Calculated properties

Q: What does HSE12 give for a (001) slab of monoclinic CoCr₂Te₄ in C2/m, monoclinic (11.6-Å-thick slab) (remark: doubtful: it includes the strain energy of another functional's geometry)?
A: The surface energy γ is 0.90 J m-2.

Task: estimate the SG4 result for Ni incorporated on the Cu sublattice in cubic CaCu₃Ir₄O₁₂ in Im3̄, cubic (site fraction 1/6).
Answer: average DOS within approximately ±0.4 eV of the Fermi level 0.698 states/eV per atom

Task: estimate the DFT-LDA result for a neutral Si monovacancy (next to 4 Hf, 1 Nb and 4 Si) in monoclinic HfTiNbSi₆ in Cm, monoclinic (supercell size: 36 atoms).
Answer: average DOS within approximately ±0.4 eV of the Fermi level 0.650 states/eV per atom

Q: What does WC give for orthorhombic Ba₂Au₃Ge in Pmm2, orthorhombic?
A: The heat of formation is -0.66 eV per atom.

Task: estimate the r2SCAN meta-GGA result for Ga incorporated on the Si sublattice in monoclinic SiTe₂ in C2/c, monoclinic (site fraction 1/12).
Answer: computed maximum bandgap in the neighbourhood of the Fermi energy 0.360 eV and computed HOMO-LUMO gap 0.000 eV

Q: What does vdW-DF-cx give for hexagonal Al₃PAs₂ in P6₃mc, hexagonal?
A: The directionally averaged hole effective mass (harmonic mean) is 0.328 m_0.

Q: What does r2SCAN meta-GGA give for Hf incorporated on the Zr sublattice (next to 4 Sc and 8 Zr) in tetragonal Sc₄Zr₅ in I4/mmm, tetragonal (site fraction 1/15)?
A: The lattice constant a is 9.704 angstrom, the unit-cell parameter c is 4.549 angstrom, the mean distance between the dopant and its 12 nearest neighbours is 3.167 angstrom and the per-atom volume change ΔV/V_0 is -0.103 %.

Task: estimate the MACE-MPA-0 (machine-learned potential) result for a (0001) slab of hexagonal CrPt₃ in P6₃/mmc, hexagonal (6.7-Å-thick slab).
Answer: surface energy γ 1.56 J m-2

Q: What does PBE0-1/3 give for orthorhombic ZnSiN₂?
A: The computed maximum bandgap in the neighbourhood of the Fermi energy is 6.370 eV and the computed HOMO-LUMO gap is 6.370 eV.

Q: What does MACE-MPA-0 (machine-learned potential) give for Co3Ag2Cu2 in R3m?
A: The bulk modulus is 132 GPa.

Task: estimate the r2SCAN meta-GGA result for In incorporated on the Al sublattice (site 3 of 5) in tetragonal TiAl₃ in I4/mmm, tetragonal (8.33% In substitution).
Answer: average DOS within approximately ±0.4 eV of the Fermi level 0.365 states/eV per atom

Q: What does HSE06 hybrid DFT give for HfZrNi2Ge4 in P4mm?
A: The average DOS within approximately ±0.4 eV of the Fermi level is 0.424 states/eV per atom.

Q: What does r2SCAN meta-GGA give for monoclinic Sc₂CuGe₂ in C2/m, monoclinic?
A: The average DOS within approximately ±0.4 eV of the Fermi level is 0.534 states/eV per atom.

Task: estimate the SevenNet-l3i5 (machine-learned potential) result for a neutral C monovacancy (next to 6 Hf) in trigonal HfNbCSn in P3̄m1, trigonal (32-atom cell, chemical potentials of the pure elements).
Answer: defect formation energy 2.58 eV

Q: What does DFT (PBEsol) give for a (101) slab of tetragonal LaAgOSe in P4/nmm, tetragonal (11.2-Å-thick slab)?
A: The CBM depth below vacuum is 1.98 eV.

Q: What does DFT-LDA give for BaInP in Pnma?
A: The average DOS within approximately ±0.4 eV of the Fermi level is 0.202 states/eV per atom.

Task: estimate the r2SCAN meta-GGA result for Cr incorporated on the Cu sublattice in tetragonal Cu₂ZnSnSe₄ in I4̄2m, tetragonal (site fraction 1/8).
Answer: substitution energy 0.22 eV

Task: estimate the r²SCAN+rVV10 result for Ga incorporated on the Au sublattice (13-fold site) in tetragonal Ni₃Au₄ in I4/mmm, tetragonal (site fraction 1/20).
Answer: average DOS within approximately ±0.4 eV of the Fermi level 0.860 states/eV per atom, total spin magnetic moment of the cell 4.355 Bohr magnetons and largest atomic spin magnetic moment 0.692 Bohr magnetons

Task: estimate the DFT (PBEsol) result for a neutral Ag monovacancy in trigonal KAg₃CdC₆N₆ in P312, trigonal (34-atom cell, chemical potentials of the pure elements).
Answer: defect formation energy 2.02 eV

Q: What does DFT (PBEsol) give for orthorhombic LaCu₂Au in Cmcm, orthorhombic?
A: The longitudinal wave velocity of the polycrystalline aggregate is 3.467 km/s, the aggregate shear-wave velocity V_S is 1.583 km/s and the θ_D from elastic constants is 197.4 K.

Task: estimate the PET-OMat-S (machine-learned potential) result for TlGeVCl6 in P312.
Answer: bulk modulus 17 GPa

Task: estimate the DFT (PBEsol) result for a neutral Ga-on-Ir antisite in tetragonal Mn₂IrCo₃Ga₂ in P4̄m2, tetragonal (supercell size: 32 atoms).
Answer: average DOS within approximately ±0.4 eV of the Fermi level 0.594 states/eV per atom, degree of spin polarisation around E_F 52.83 %, total spin magnetic moment of the cell 32.63 Bohr magnetons and largest atomic spin magnetic moment 2.783 Bohr magnetons

Task: estimate the r2SCAN meta-GGA result for neutral H in an interstitial position in rhombohedral B₅P₂As₂Sb in R3m, rhombohedral (30-atom cell, chemical potentials of the pure elements).
Answer: defect formation energy 1.70 eV

Q: What does DFT (PBEsol) give for a (010) slab of orthorhombic MnFe₅Al₆ in Cmmm, orthorhombic (18.2-Å-thick slab)?
A: The surface energy γ is 2.21 J m-2.